Crystal & Symmetry & System & Method & Remark & Result \\
\hline
Al$_3$La$_2$MgPt$_2$ & Cm, no. 8 & (010)-oriented surface, d$_{slab}$ = 6.5 Å & PET-MAD-S 1.6 (machine-learned potential) & - & surface energy per unit area 1.37 J m-2 \\
Co$_2$Si$_2$Zr & I4/mmm, no. 139 & palladium-on-cobalt substitution, 1/10 substitution & N12 & - & substitutional energy 0.55 eV \\
AgCd$_2$GaO$_4$ & I$\bar{4}$2m, no. 121 & (100)-oriented surface, d$_{slab}$ = 7.7 Å & r2SCAN+D3(BJ) & doubtful: it includes the strain energy of another functional's geometry & surface energy per unit area 1.40 J m-2 \\
Pt6Ge3Si & Amm2 & (010) surface, 7.0 Å film & r2SCAN meta-GGA & - & average nearest-neighbor distance ⟨d$_{NN}$⟩ 2.445 Å; film thickness (nucleus to nucleus) 5.160 Å; minimum distance between any two atoms 2.325 Å \\
Sr4Te3 & R-3m & (11-20) surface, 11.5 Å film & vdW-DF-cx & - & electron work function 1.89 eV \\
Nb$_4$O$_5$ & P4$_2$/nmc, no. 137 & - & vdW-DF-cx & - & density of states within about 0.4 eV of the Fermi energy 0.321 states/eV per atom \\
PtPu & Cmcm, no. 63 & (001)-oriented surface, d$_{slab}$ = 12.7 Å & DFT-LDA & - & density of states within about 0.2 eV of the Fermi energy 4.229 states/eV per atom; DOS spin polarization near E$_F$ 88.09 %; largest local spin magnetic moment μ$_{spin}$ 4.981 μB \\
ordered NbWS$_{2.5}$Te$_{1.5}$ & P3m1, no. 156 & neutral tellurium-on-sulfur antisite (site 5 of 5), calculated in a cell of 36 atoms & r2SCAN+D3(BJ) & - & mean radial displacement of the defect's first coordination shell (positive outward) 0.138 Å; largest atomic shift in the host crystal 0.157 Å \\
SScZr & P4/nmm, no. 129 & neutral scandium-on-sulfur antisite, calculated in a cell of 24 atoms & r2SCAN meta-GGA & - & density of states within about 0.4 eV of the Fermi energy 0.757 states/eV per atom \\
AgSbTe2 & Fd-3m & (110) surface, 6.0 Å film & r2SCAN meta-GGA & - & average nearest-neighbor distance ⟨d$_{NN}$⟩ 2.811 Å; film thickness (nucleus to nucleus) 4.039 Å; minimum distance between any two atoms 2.784 Å \\
cesium metavanadate & Pbcm, no. 57 & (010)-oriented surface, d$_{slab}$ = 12.1 Å & TASK & - & ionization potential (IP) 6.16 eV \\
Cu$_3$O$_4$Zn & Pm$\bar{3}$m, no. 221 & - & SevenNet-l3i5 (machine-learned potential) & - & incompressibility 168 GPa \\
ordered Sc$_{0.125}$Ga$_{0.625}$Al$_{0.25}$N & Cm, no. 8 & neutral nitrogen vacancy (site 4 of 8), pure-element reservoirs, 32-atom supercell & rev-vdW-DF2 & doubtful: it includes the strain energy of another functional's geometry & defect formation energy 4.57 eV \\
CaCo$_2$Sn$_2$ & I4/mmm, no. 139 & - & PET-OMat-S (machine-learned potential) & - & G$_{VRH}$ 28.12 GPa; Young's modulus E in the Hill approximation 74.75 GPa; elastic stiffness constant C$_{11}$ 109.7 GPa; elastic stiffness constant C$_{12}$ 43.41 GPa; elastic stiffness constant C$_{13}$ 59.01 GPa; elastic stiffness constant C$_{33}$ 117.2 GPa \\
Ag$_2$Al$_4$Cu$_3$Ti & Cm, no. 8 & (010)-oriented surface, d$_{slab}$ = 8.3 Å & HSE06 hybrid DFT & - & density of states within about 0.2 eV of the Fermi energy 0.300 states/eV per atom \\
MgHg6Te7 & Cm & As substituting for Te (site 7 of 7), 1 in 21 & HSE06 hybrid DFT & - & calculated HOMO-LUMO gap 0.000 eV \\